Calculated properties

At the DD-RSH-CAM level, orthorhombic potassium niobate (Amm2) (-2.4% biaxial strain in the (001) plane) shows a calculated direct band gap of 5.598 eV.

According to DFT-r2SCAN, rhombohedral La₆IrO₁₂ (R-3) (+0.8% uniaxial strain along [0001]) has a magnetization M of 0.16 μ_B/atom.

According to DFT-r2SCAN, trigonal CdZn₃Se₄ (P3m1) has a lowest optical-branch frequency at the BZ center (negative for an imaginary mode) of 34.04 cm-1, an average lattice thermal conductivity at 300 K of 6.749 W/(m K), a phonon thermal conductivity κ_ph in the plane normal to c at 300 K of 7.582 W/(m K), a c-axis lattice thermal conductivity at 300 K of 5.084 W/(m K) and an average κ_L at 300 K (isotopically pure) of 6.980 W/(m K).

According to DFT-r2SCAN, tetragonal Ti₆Mo₂CuNi₃ (I4mm) has a theoretical density of 6.946 g cm⁻³, a mean nearest-neighbour (NN) spacing of 2.622 Å, a lattice parameter along the a axis of 4.408 Å, a c lattice constant of 17.68 Å, a mean Cu–neighbor distance (14 nearest neighbors) of 2.820 Å and a mean Ni–neighbor distance (14 nearest neighbors) of 2.816 Å.

In experiments on unstrained Cu2HgGeS4 (high-temperature orthorhombic, Pmn21), the band gap is 1.6 eV. According to DFT-HSE06, stannite Cu₂HgGeS₄ (I-42m) (+1% biaxial strain in the (110) plane) has a calculated direct band gap of 1.158 eV, a strain energy per atom of 1.639 meV per atom and an average in-plane normal stress (+ tensile, − compressive) of 1.298 GPa.

According to AM05, Mg2AuGaSe4 (I-42m) (at 6 GPa) has a V/N of 23.5 Å^3/atom.

According to MACE-MPA-0 (machine-learned potential), monoclinic BaPtP₂ (P2/m) has a lowest optical-branch frequency at the BZ center (negative for an imaginary mode) of 74.75 cm-1.

According to vdW-DF-cx, tetragonal LiIn₂BiS₂ (I-4m2) has a heat of formation of -0.58 eV/atom.

At the DFT-r2SCAN level, tetragonal Ru₂AlGe (P4/mmm) shows a V/N of 13.3 Å^3/atom.

At the DFT-PBEsol level, MnAs4 (P-1) shows a heat of formation of -0.12 eV/atom.

At the DFT (LDA) level, rhombohedral MgAgCl₃ (R-3) (+4.5% biaxial strain in the (0001) plane) shows a V/N of 21.1 Å^3/atom.

According to DFT-PBEsol, Li2In2Se3Te (C2) (on the lattice of Li2Ga2Se3Te) has a total (electronic + ionic) dielectric constant of 9.6.

According to DFT-PBEsol, rhombohedral In₃Al₂As₃P₂ (R3m) has a calculated direct band gap of 0.491 eV.

At the PET-OMat-S+D3(BJ) (machine-learned potential) level, Sr2ZnBiAs (Cmc21) shows a lowest optical-branch frequency at the BZ center (negative for an imaginary mode) of 37.92 cm-1, an average lattice thermal conductivity at 300 K of 1.146 W/(m K) and an average κ_L at 300 K (isotopically pure) of 1.150 W/(m K).

According to DFT-HSE06, orthorhombic InB₄As₅ (Imm2) has a calculated bandgap energy of 0.43 eV.

According to DFT-r2SCAN, cubic Ti₄O (Pm-3m) has a heat of formation of -1.20 eV/atom.

At the optB88-vdW level, monoclinic SnGe₃ (Cm) (remark: doubtful: it includes the strain energy of another functional's geometry) shows a heat of formation of 0.04 eV/atom.

At the HISS level, tetragonal Zr₃Pt₄P₄ (I-42m) shows a V/N of 19.1 Å^3/atom.

According to DFT (LDA), hexagonal Sc₃Al₄Ge₂ (P-62m) has a heat of formation of -0.60 eV/atom.

At the DFT-r2SCAN level, Al5As2Sb3 (I-4m2) (+2% biaxial strain in the (001) plane) shows a V/N of 27.3 Å^3/atom.

According to DFT-r2SCAN, orthorhombic Mo₂CuGa (Pmmm) (on the lattice of V2CuGa) (remark: without LO-TO splitting) has a highest-frequency Γ mode without LO–TO splitting of 313 cm-1.

According to r2SCAN+D3(BJ), Hf4RhIn (P4/mmm) has a V/N of 20.1 Å^3/atom.

According to DFT-HSE06, tetragonal Sc₄ZrTiIn₆ (I4/mmm) has a calculated bandgap energy of 0.00 eV.

At the DFT-PBEsol level, Nb4CuSn (I422) (remark: without LO-TO splitting) shows a highest-frequency Γ mode without LO–TO splitting of 294 cm-1.

At the DFT (LDA) level, monoclinic Mo₃S₄SeTe (Cm) (at 4 GPa) shows a V/N of 17.6 Å^3/atom.

At the DFT-r2SCAN level, rhombohedral MgCdPd₃Si (R3m) (-0.8% uniaxial strain along [1-100]) (remark: without LO-TO splitting) shows a highest-frequency Γ mode without LO–TO splitting of 354 cm-1.

At the vdW-DF2 level, Ga5As4Sb (Cm) (remark: doubtful: it includes the strain energy of another functional's geometry) shows a heat of formation of -0.20 eV/atom.

At the DFT-r2SCAN level, monoclinic Ba₄Tl₃InSb₄ (Cm) (remark: doubtful) shows an electron effective mass of 0.48 m_e.

At the SCAN level, hexagonal FrInTe₂ (P6₃/mmc) shows a heat of formation of -0.65 eV/atom.

Measurements on unstrained ZnO (hexagonal, P63mc) find a band gap of 3.3 eV. According to DFT-HSE06, wurtzite ZnO (P63mc) (-1.5% biaxial strain in the (10-10) plane) has a calculated direct band gap of 2.517 eV.

At the DFT-r2SCAN level, trigonal ZrNbMo (P3m1) shows a ρλ figure of merit for basal-plane transport of 8.854 10⁻¹⁶ Ω m² and a ρλ figure of merit for c-axis transport of 6.598 10⁻¹⁶ Ω m².

At the DFT (LDA) level, trigonal Si₂CGe (P3m1) (+0.8% biaxial strain in the (0001) plane) shows a density of electronic states g(E) within roughly 0.2 eV on either side of the Fermi level of 0.216 states/eV per atom, an avg. Fermi velocity v_F of 5.168 10⁵ m/s, a strain energy per atom of 1.061 meV per atom and an average in-plane normal stress (+ tensile, − compressive) of 1.774 GPa.